Calculated properties

According to PBEsol, Na2LiSbO4 in P-6m2 (remark: without LO-TO splitting) has a highest phonon wavenumber at q = 0 (without LO–TO splitting) of 781 cm⁻¹.
At the PET-MAD-S 1.6 (machine-learned potential) level, Zn2C in P42/mnm (remark: without LO-TO splitting) shows a highest phonon wavenumber at q = 0 (without LO–TO splitting) of 598 cm⁻¹.